DFT results

MnPd15Sn4 in P4/mmm, (113) surface; DFT (r2SCAN); surface energy per unit area 1.42 J/m^2
A15 Cr₃Si, (210) slab, non-spin-polarized; DFT (PBEsol); surface energy per unit area 3.40 J/m^2
MnNi₃Ga in Immm, orthorhombic, (100) slab; DFT (r2SCAN); surface energy per unit area 1.93 J/m^2
Si₂BP in I-42d, tetragonal, (101) slab; DFT (r2SCAN) (remark: may be polar); surface energy per unit area 1.73 J/m^2
Ag₃Au₅ in Cmmm, orthorhombic, (221) slab; DFT (r2SCAN); surface energy per unit area 0.91 J/m^2
orthorhombic MgSiN₂, (210) slab; DFT (r2SCAN); surface energy per unit area 2.25 J/m^2
LiH in Fm-3m, (100) surface; DFT (r2SCAN); surface energy per unit area 0.37 J/m^2
Sr₂ScF₇ in P2₁/c, monoclinic, (130) slab; DFT (r2SCAN); surface energy per unit area 0.53 J/m^2